Calculated properties

In the lab, LiGe (I41/a) shows a density of 3.75 g/cm³. We ran PBE on LiGe (I4_1/a) and found that its density is 3.78 g/cm³, its energy above competing phases is -30 meV/atom, its cohesive energy is 2.96 eV/atom and its states at Fermi level is 0.12 per eV per atom.
When hexagonal GdInO3 is calculated with r2SCAN, the theoretical least direct gap is 2.55 eV.
We ran r2SCAN on Sc4NiSb4 (P-1) and found that its magnetic moment is 0.00 μB per atom.
When Ti2Br (P-3m1) is calculated with rev-vdW-DF2, the magnetic moment is 0.00 μB per atom.